| Compound | Theory | Remark | Result |
|---|---|---|---|
| P43212 Cu2S(101) on Fd-3m Ge(100) | r2SCAN+rVV10 | - | shortest distance across 2.38 Å; interface dipole 0.0418 eV |
| fcc Rh(111) deposited on orthorhombic BaCO<sub>3</sub>(100) | r2SCAN+rVV10 | this method failed a lab check: work of separation | work of separation 0.877 J/m² |
| hexagonal Nb<sub>4</sub>AlC<sub>3</sub>(0001)/rhombohedral Bi<sub>2</sub>Se<sub>3</sub>(0001) interface | r2SCAN+rVV10 with HSE06 band edges | this method failed a lab check: a barrier's change between two metals on one substrate | hole barrier 0.610 eV |
| junction between β-(Al0.125Ga0.875)2O3 and β-Al0.75In0.5Ga0.75O3 (substrate: β-(Al0.125Ga0.875)2O3(001)) | a dielectric-dependent hybrid with spin–orbit coupling | this method failed a lab check: barrier for holes | hole barrier from the first layer into the second -0.141 eV |